First-principles data

Crystal	Symmetry	System	Method	Remark	Result
cubic zinc-blende AlN with 8.33% of the cations substituted by In and 8.33% by Lu	-	stress-free, one quasi-random Al40In4Lu4N48 cell	r²SCAN	not checked against measurements	lattice constant a 4.481 Å
polar Pca2₁ HfO2 with cation-site Gd and anion-site F fractions of 12.5% and 6.25% respectively	-	stress-free, one quasi-random Hf28Gd4O60F4 cell	HSE06	not checked against measurements	lattice constant a 5.284 Å; lattice constant b 5.092 Å; lattice constant c 5.131 Å
layered hexagonal AlN co-doped with 16.7 cat% Zn and 16.7 cat% Hf, held flat	-	clamped to the wurtzite phase's (0001) plane at +2% biaxial strain, one quasi-random Al32Zn8Hf8N48 cell	r2SCAN+rVV10	not checked against measurements	lattice constant a 3.278 Å; lattice constant c 4.496 Å
Pca2₁ ZrO2 with Si on 3.12% and Sn on 3.12% of the cation sites	-	stress-free, one quasi-random Zr30SiSnO64 cell	HSE06	not checked against measurements	lattice constant a 5.302 Å; lattice constant b 5.043 Å; lattice constant c 5.072 Å
(La, Sb) co-doped anatase TiO2 (1 La_Ti + 1 Sb_Ti in 16 f.u.)	-	lowest arrangement found, stress-free, space group P1, the ideal anatase cell's axes a ≤ b	r2SCAN+rVV10	not checked against measurements; functionals give different space groups	lattice constant a 3.785 Å; lattice constant b 3.810 Å; lattice constant c 9.966 Å; volume per formula unit 35.92 Å³; largest deviation of a cell angle from 90° 0.3 degrees
cubic zinc blende Zn0.67Mg0.33O with S replacing 8.33% of the anions	-	stress-free, one quasi-random Zn32Mg16O44S4 cell	LDA	not checked against measurements	lattice constant a 4.561 Å
layered hexagonal (held flat) Al0.75Sc0.25N with Hf on 6.25% of the cation sites and compensating vacancies on 2.08% of the cation sites	-	clamped to the wurtzite phase's (0001) plane at 0% biaxial strain, one quasi-random Al32Sc12Hf3N48 cell	r²SCAN	not checked against measurements	lattice constant a 3.276 Å; lattice constant c 4.514 Å
cubic zinc-blende GaN with 2.08% of the cations substituted by Li and 4.17% by Si	-	stress-free, one quasi-random Ga45Si2LiN48 cell	PBEsol	not checked against measurements	lattice constant a 4.485 Å
tetragonal TaAl3	No. 139	D022 structure, under a constant hydrostatic tension of 2 GPa	r²SCAN	-	lattice constant a 3.851 Å; lattice constant c 8.538 Å
layered hexagonal AlN co-doped with 8.33 cat% Mg and 8.33 cat% Zr, held flat	-	clamped to the wurtzite phase's (0001) plane at -2% biaxial strain, one quasi-random Al40Mg4Zr4N48 cell	r²SCAN	not checked against measurements	lattice constant a 3.114 Å; lattice constant c 4.651 Å
orthorhombic HfO2 (Pca21, No. 29) with 12.5% of its cations replaced by La, one (001) cation plane being filled before the adjacent one is started, and 3.12% of its O sites left vacant to balance the charge	-	stress-free, Hf28La4O62 cell	HSE06	not checked against measurements; the polar phase is strongly distorted	lattice constant a 5.260 Å; lattice constant b 5.129 Å; lattice constant c 5.135 Å
planar-constrained hexagonal h-ZnO doped with Y on 8.33% of cation sites and charge-balanced by 4.17% cation vacancies	-	stress-free, one quasi-random Zn42Y4O48 cell	PBEsol	not checked against measurements	lattice constant a 3.449 Å; lattice constant c 4.501 Å
Cd-substituted wurtzite ZnO (25% cation-site substitution)	-	(0001) film at 0% biaxial strain, one quasi-random Zn36Cd12O48 cell	r²SCAN	not checked against measurements	lattice constant a 3.330 Å; lattice constant c 5.321 Å
vacancy-compensated Mg-doped zinc-blende GaN (18.8% of cation sites substituted, 6.25% of N sites vacant)	-	stress-free, one quasi-random Ga39Mg9N45 cell	r2SCAN+rVV10	not checked against measurements	lattice constant a 4.556 Å
zb-ZnO:La with La on 12.5% of cation sites and compensating cation vacancies on 6.25%	-	stress-free, one quasi-random Zn39La6O48 cell	PBEsol	not checked against measurements	lattice constant a 4.603 Å
zinc blende Zn0.67Mg0.33O with Ga on 8.33% of the cation sites and compensating vacancies on 4.17% of the cation sites	-	stress-free, one quasi-random Zn26Mg16Ga4O48 cell	r²SCAN	not checked against measurements	lattice constant a 4.551 Å
Zn0.67Mg0.33O in the layered hexagonal phase constrained to stay flat, with S replacing 4.17% of the anions	-	stress-free, one quasi-random Zn32Mg16O46S2 cell	r²SCAN	not checked against measurements	lattice constant a 3.462 Å; lattice constant c 4.439 Å
rock salt-type GaN:Zn,Sn (25% Zn, 25% Sn, relative to all cations)	-	stress-free, one quasi-random Ga24Zn12Sn12N48 cell	r2SCAN+rVV10	not checked against measurements	lattice constant a 4.357 Å
layered hexagonal AlN co-doped with 8.33 cat% Zn and 8.33 cat% Sn, held flat	-	stress-free, one quasi-random Al40Zn4Sn4N48 cell	r2SCAN+rVV10	not checked against measurements	lattice constant a 3.325 Å; lattice constant c 4.286 Å